Calculated properties

Compound & Space group & Method & Calculated energy gap [eV] \\
\hline
RbCu₂I₃ & Cmcm, #63 & DFT-HSE06 & 3.5 \\